Si, nickel–sulfur defect pair (Ni_i–S_Si), charge +1, spin 1/2, about C1 symmetry, nucleus: Si with 4 Si at 2.34 to 2.35 Å, 5.23 Å from the atom with the most spin
functional: HSE06
net spin on the atom (in its Voronoi cell): 0.017 electrons
net s spin on the atom (in its PAW sphere): 0.002 electrons
net p spin on the atom (in its PAW sphere): 0.003 electrons
net d spin on the atom (in its PAW sphere): 0.001 electrons

HfZrO4 in Pc, no. 7, tungsten–gallium defect pair (W_Hf–Ga_Hf), polar orthorhombic phase, Hf and Zr in alternate (001) planes, charge 0, spin 1/2, about C1 symmetry, nucleus: W with 7 O at 1.89 to 2.28 Å, part of the defect and with the most spin
functional: PBEsol on HSE06 geometries
net spin on the atom (in its Voronoi cell): 0.677 electrons

4H-SiC, missing carbon atom paired with a vanadium substitutional on silicon, 4H polytype, charge +2, spin 1/2, on the hexagonal site of C and the quasi-cubic site of Si, about Cs symmetry, nucleus: Si with 3 C at 1.84 to 1.86 Å, 2.94 Å from the atom with the most spin
functional: HSE06
net spin on the atom (in its Voronoi cell): -0.010 electrons
net s spin on the atom (in its PAW sphere): -0.002 electrons
net p spin on the atom (in its PAW sphere): -0.006 electrons
net d spin on the atom (in its PAW sphere): 0.001 electrons

rutile GeO2, vacancy–silicon defect pair (V_Ge–Si_Ge), charge -2, spin 1, about C1 symmetry, nucleus: O with 2 Ge at 1.77 to 1.78 Å, 2.91 Å from the atom with the most spin
functional: r2SCAN on HSE06 geometries
net spin on the atom (in its Voronoi cell): 0.037 electrons